{"compound": "SrC₂-I", "method": "DFT (PBE)", "density ρ [g/cm3]": 3.194, "mean nearest-neighbour distance [angstrom]": 1.767, "a-axis length [angstrom]": 4.128, "unit cell dimension c [angstrom]": 6.813, "average distance from the Sr site to its 10 nearest neighbors [angstrom]": 2.944, "expt.": "density 3.19 g/cm³ (pycnometry), a = 4.11, c = 6.68 Å (tetragonal)"}
{"compound": "monoclinic TiPtNi₂Si₄ (titanium platinum nickel silicide)", "space_group": "Pm", "method": "DFT (PBEsol)", "density ρ [g/cm3]": 7.056, "mean nearest-neighbour distance [angstrom]": 2.331, "a-axis length [angstrom]": 5.049, "unit-cell edge length b [angstrom]": 3.511, "unit cell dimension c [angstrom]": 6.447, "conventional unit cell angle β [deg]": 103.3}